Sr2Cu3ZnAl4 (P-4m2); r2SCAN meta-GGA; absorption of a small sphere in water (400 to 700 nm): 27 μm²/μm³; absorption of a small sphere in water (700 to 1350 nm): 4.5 μm²/μm³
YSc2Ir3 (P4/mmm); r2SCAN meta-GGA; absorption of a small sphere in water (400 to 700 nm): 23 μm²/μm³; absorption of a small sphere in water (700 to 1350 nm): 3.8 μm²/μm³
ScTa4B6 (Cmmm); r2SCAN meta-GGA; absorption of a small sphere in water (400 to 700 nm): 14 μm²/μm³; absorption of a small sphere in water (700 to 1350 nm): 5.1 μm²/μm³
NbCoIrZn (F-43m); r2SCAN meta-GGA; absorption of a small sphere in water (400 to 700 nm): 6.7 μm²/μm³; absorption of a small sphere in water (700 to 1350 nm): 3.5 μm²/μm³
ScPt9Ga2 (P4/mmm); r2SCAN meta-GGA; absorption of a small sphere in water (400 to 700 nm): 8.9 μm²/μm³; absorption of a small sphere in water (700 to 1350 nm): 4.3 μm²/μm³
InTaS2 (P-6m2); r2SCAN meta-GGA; absorption of a small sphere in water (400 to 700 nm): 18 μm²/μm³; absorption of a small sphere in water (700 to 1350 nm): 9.4 μm²/μm³
V2CrRu (P4/mmm); r2SCAN meta-GGA; absorption of a small sphere in water (400 to 700 nm): 7.1 μm²/μm³; absorption of a small sphere in water (700 to 1350 nm): 3.5 μm²/μm³
Mg3Ni2Si4 (C2/m); r2SCAN meta-GGA; absorption of a small sphere in water (400 to 700 nm): 12 μm²/μm³; absorption of a small sphere in water (700 to 1350 nm): 6.6 μm²/μm³